Within PBEsol+DMFT, TiB [Pnma] is found to have a largest lasting moment of a d shell in the paramagnet of 0.116 μB, a largest instantaneous moment of a d shell of 1.576 μB and a mass enhancement of the quasiparticles of 1.145.

Within PBEsol+DMFT, PdAu [Fd-3m] (2/2 superlattice) is found to have a largest lasting moment of a d shell in the paramagnet of 0.044 μB, a largest instantaneous moment of a d shell of 0.642 μB and a mass enhancement of the quasiparticles of 1.065.

MoPd2 [I4/mmm] was studied in PBEsol+DMFT, where its largest lasting moment of a d shell in the paramagnet equals 0.118 μB, its largest instantaneous moment of a d shell equals 1.809 μB and its mass enhancement of the quasiparticles equals 1.129.

D019 Ni3Sn was studied in PBEsol+DMFT, where its largest lasting moment of a d shell in the paramagnet equals 0.088 μB, its largest instantaneous moment of a d shell equals 0.985 μB and its mass enhancement of the quasiparticles equals 1.514.

Li2TiCrSe4 [P2/m] was studied in PBEsol+DMFT, where its largest lasting moment of a d shell in the paramagnet equals 3.510 μB and its largest instantaneous moment of a d shell equals 3.690 μB.

NbIrNi4 [F-43m] was studied in PBEsol+DMFT, where its largest lasting moment of a d shell in the paramagnet equals 0.157 μB, its largest instantaneous moment of a d shell equals 1.735 μB and its mass enhancement of the quasiparticles equals 1.526.

Within PBEsol+DMFT, Hf2MnIr [Fm-3m] is found to have a largest lasting moment of a d shell in the paramagnet of 0.105 μB, a largest instantaneous moment of a d shell of 1.726 μB and a mass enhancement of the quasiparticles of 1.149.

ScCoB2 [Amm2] was studied in PBEsol+DMFT, where its largest lasting moment of a d shell in the paramagnet equals 0.218 μB, its largest instantaneous moment of a d shell equals 1.459 μB and its mass enhancement of the quasiparticles equals 1.236.